DFT results

With transition-state theory on HSE06-D3(BJ)//r2SCAN+rVV10, we obtain for the reaction CH3* + H* → CH4(g) (recombinative desorption) at neighbouring atoms of two dimers in one row (Ge-CH3 and Ge-H) on otherwise H-covered Si(001)-2×1 (2.36 nm² cell) (remark: r2SCAN+rVV10 missed its lab check on barriers; a state with two lone dangling bonds may have a lower, spin-polarized form) a log10 of the rate constant of crossing the barrier in s⁻¹ (from the start of the path, 400 °C) of -5.7, a log10 of the rate constant of crossing the barrier in s⁻¹ (from the start of the path, 600 °C) of -1.4, a log10 of the rate constant of crossing the barrier in s⁻¹ (from the start of the path, 800 °C) of 1.4 and a log10 of the rate constant of crossing the barrier in s⁻¹ (from the start of the path, 1000 °C) of 3.3.